Computed values

Sr2HfO4 [Pbca, no. 61] was studied in DFT (r2SCAN), where its mass density equals 6.51 g/cm3, its energy above the lowest-energy combination of other phases equals 13 meV/atom and its cohesive energy per atom equals 6.49 eV/atom.
Mg15AlTe16 [C2/m, no. 12] was studied in DFT (r2SCAN), where its mass density equals 3.71 g/cm3, its energy above the lowest-energy combination of other phases equals 37 meV/atom and its cohesive energy per atom equals 3.04 eV/atom.
Within DFT (r2SCAN), Pt3In2 [P63/mmc, no. 194] is found to have a mass density of 14.35 g/cm3, an energy above the lowest-energy combination of other phases of -34 meV/atom, a cohesive energy per atom of 4.95 eV/atom and a Fermi-level density of states of 0.14 per eV per atom.
Sr16AuTi6TaO32 [P4/mmm, no. 123] was studied in DFT (r2SCAN), where its mass density equals 5.50 g/cm3, its energy above the lowest-energy combination of other phases equals 45 meV/atom, its cohesive energy per atom equals 5.98 eV/atom and its Fermi-level density of states equals 0.06 per eV per atom.
Within DFT (r2SCAN), ScIn7O12 [C2/c, no. 15] is found to have a mass density of 6.66 g/cm3, an energy above the lowest-energy combination of other phases of 14 meV/atom and a cohesive energy per atom of 4.83 eV/atom.
Ti12(PO4)N12 [I-43m] was studied in DFT (r2SCAN), where its mass density equals 4.77 g/cm3, its energy above the lowest-energy combination of other phases equals 89 meV/atom, its cohesive energy per atom equals 6.42 eV/atom and its Fermi-level density of states equals 0.28 per eV per atom.
Within DFT (r2SCAN), Ga10Si2O19 [Cmc21] is found to have a mass density of 4.80 g/cm3, an energy above the lowest-energy combination of other phases of 84 meV/atom and a cohesive energy per atom of 5.14 eV/atom.
KBaCdPTe [Cmc21, no. 36] was studied in r²SCAN+rVV10, where its mass density equals 4.38 g/cm3, its energy above the lowest-energy combination of other phases equals 155 meV/atom and its cohesive energy per atom equals 3.11 eV/atom.
Within DFT (r2SCAN), Sr3Y8CuF32 [P1, no. 1] is found to have a mass density of 4.74 g/cm3, an energy above the lowest-energy combination of other phases of 57 meV/atom and a cohesive energy per atom of 5.81 eV/atom.
Within DFT (r2SCAN), CaAs [P-62m, no. 189] is found to have a mass density of 3.62 g/cm3, an energy above the lowest-energy combination of other phases of -43 meV/atom and a cohesive energy per atom of 3.76 eV/atom.
Within r²SCAN+D4, LuI2 [P-3m1, no. 164] is found to have a mass density of 6.86 g/cm3, an energy above the lowest-energy combination of other phases of 154 meV/atom and a Fermi-level density of states of 0.51 per eV per atom.
Within DFT (r2SCAN), Ba3Nb8H2O11 [I4/mmm, no. 139] is found to have a mass density of 6.51 g/cm3, an energy above the lowest-energy combination of other phases of 93 meV/atom, a cohesive energy per atom of 6.19 eV/atom and a Fermi-level density of states of 0.23 per eV per atom.
La24AcAs23 [I422, no. 97] was studied in r²SCAN+rVV10, where its mass density equals 6.84 g/cm3, its energy above the lowest-energy combination of other phases equals 287 meV/atom, its cohesive energy per atom equals 5.13 eV/atom and its Fermi-level density of states equals 0.41 per eV per atom.
BaCa8Ga9Ta3Si6O42 [C2, no. 5] was studied in r²SCANh, where its mass density equals 4.76 g/cm3 and its energy above the lowest-energy combination of other phases equals 7 meV/atom.
Within r²SCAN+U, NiCrO3(SeO4) [P21, no. 4] is found to have a mass density of 3.39 g/cm3 and an energy above the lowest-energy combination of other phases of 37 meV/atom.
Within revTPSS, Rh2NbAl [I4/mmm, no. 139] is found to have a mass density of 9.24 g/cm3 and a Fermi-level density of states of 0.47 per eV per atom.
In the lab, WO3 (P21/c) shows a cohesive energy of 2439.8 kJ/mol (atomisation enthalpy at 298 K). In the lab, WO3 (monoclinic, P21/c) shows a density of 7.2 g/cm³. tungsten(VI) oxide [P6, no. 168] was studied in DFT (r2SCAN), where its mass density equals 6.73 g/cm3, its energy above the lowest-energy combination of other phases equals 10 meV/atom and its cohesive energy per atom equals 6.43 eV/atom.
Within DFT (r2SCAN), YWN3 [Iba2, no. 45] is found to have a mass density of 7.79 g/cm3, an energy above the lowest-energy combination of other phases of 51 meV/atom and a cohesive energy per atom of 6.46 eV/atom.
Within DFT (r2SCAN), Pa3O [Immm, no. 71] is found to have a mass density of 14.15 g/cm3, an energy above the lowest-energy combination of other phases of 268 meV/atom, a cohesive energy per atom of 6.66 eV/atom and a Fermi-level density of states of 1.33 per eV per atom.
Measurements on Ta6S (C2/c) find a density of 15.18 g/cm³ (X-ray density). Within DFT (r2SCAN), Ta6S [C2/c] is found to have a mass density of 15.16 g/cm3, an energy above the lowest-energy combination of other phases of 2 meV/atom, a cohesive energy per atom of 7.50 eV/atom and a Fermi-level density of states of 0.55 per eV per atom.
ZnInO(PO4) [C2/c, no. 15] was studied in r²SCAN+rVV10, where its mass density equals 5.08 g/cm3, its energy above the lowest-energy combination of other phases equals 33 meV/atom and its cohesive energy per atom equals 4.88 eV/atom.
Within rev-vdW-DF2, CsPdBi [P21/m, no. 11] is found to have a mass density of 7.00 g/cm3, an energy above the lowest-energy combination of other phases of 20 meV/atom and a Fermi-level density of states of 0.31 per eV per atom.
Hf3Cu2Ga [Fd-3m, no. 227] was studied in DFT (r2SCAN), where its mass density equals 12.00 g/cm3, its energy above the lowest-energy combination of other phases equals 69 meV/atom, its cohesive energy per atom equals 5.26 eV/atom and its Fermi-level density of states equals 0.62 per eV per atom.
Ta4PtC4 [I4/m, no. 87] was studied in DFT (PBEsol), where its mass density equals 14.64 g/cm3, its energy above the lowest-energy combination of other phases equals 238 meV/atom and its Fermi-level density of states equals 0.30 per eV per atom.